HSE06 hybrid DFT predicts that non-defect O atom near the interface of a-InGa3Zn2O8 with an a-Al2O3 overlayer (4.0 Å into the amorphous InGa3Zn2O8 from interface 1, total charge +1, reaction: O-H → H on another O, sought towards the channel's middle) (remark: one path at one site in one model; not checked against measurements) has a ΔE‡ (forward) of 0.05 eV.